Calculated properties

Compound  Space group  System  Method  Remark  me* [m_0]
Sn3PtS7Se  R3m, No. 160  -0.5% [0001] uniaxial strain  DFT-PBEsol  doubtful  0.55
MgHgSeTe  Pmm2  on the lattice of MgMnSeTe  DFT (LDA)  -  0.07
CdZnSn2O6  R3, No. 146  -  DFT-PBEsol  -  0.18
PbSrTi2O6  P4mm, No. 99  -  DFT-r2SCAN  doubtful  0.71
lead hafnate  Amm2, No. 38  biaxially strained by +1.2% in the (100) plane  GLLB-SC  -  0.39
ScInN2  P-3m1, No. 164  -  WC  -  0.39
Sc2Ge2Te5  P-3m1  -  DFT (LDA)  -  0.51
potassium trifluorostannate(II)  Pm-3m, No. 221  -  DFT-PBEsol  doubtful  0.39
WMoS2Se2  Pm  -0.5% biaxial strain in the (001) plane  PBE+D3(BJ)  doubtful  0.55
InAlSe3  Cm, No. 8  -  optB88-vdW  -  0.36
Cu2InAlSe4  I-4  -  DFT-PBEsol  doubtful: the gap is so narrow that the bands may be inverted  0.04
LaPb2TaO6  Amm2, No. 38  -  DFT-PBE  -  0.56
h-BN  P63/mmc  -1.6% uniaxial strain along [1-100]  non-SCC DFTB+LJ (tight binding)  -  0.56
La2GaAlSe6  C2/m, No. 12  -  DFT (LDA)  doubtful: the gap is so narrow that the bands may be inverted  0.24
t-zirconia  -  +0.5% [001] uniaxial strain  DFT-PBE  -  0.81
SrAl2TiO6  R32, No. 155  -  DFT-r2SCAN  -  1.51
iodine trifluoride  Cmc2_1, No. 36  sheared by +1.5% between the [001] and [010] axes  revTPSS  -  2.85
SrPbBr4  P4/nmm  -  r2SCAN+D3(BJ)  -  0.58
Sr2HfSnO6  I4/m  -  WC  doubtful  0.39
laffittite (AgHgAsS3)  -  biaxially strained by -1% in the (001) plane  PBE+D3  -  0.60
Pb2ZrSnSe6  Cm, No. 8  -  DFT-PBEsol  -  0.51
InGaAl2O6  R3, No. 146  biaxially strained by -2.4% in the (0001) plane  DFT-PBE  -  0.33
Cd4Zn4STe7  Cm, No. 8  -  DFT-PBE  -  0.07
Sr2AlNbO6  P4/mmm  -  DFT-r2SCAN  doubtful  0.44
PbSrHfSnO6  Pmmm, No. 47  P = 12 GPa  vdW-DF-cx  -  0.50
GaNbC2  P6_3mc, No. 186  -  DFT-PBEsol  doubtful: the gap is so narrow that the bands may be inverted  0.34
SnGeSe2  -  2D slab  DFT-PBE  -  0.17
Mg3Zn4O7  R3m, No. 160  +2% biaxial strain in (11-20), no Poisson relaxation  DFT-PBE  -  0.23
Sn2BiNbO6  Pmm2, No. 25  -  DFT-PBE  -  0.97
spinel ZnSc2O4  -  -  DFT-PBEsol  -  0.43
Sc2GaAlO6  P-6m2, No. 187  -3% biaxial strain in (0001), no Poisson relaxation  DFT (LDA)  -  0.63
BaHfSi3O9  P-6c2, No. 188  +1.6% biaxial strain in (0001), no Poisson relaxation  DFT-PBEsol  -  0.55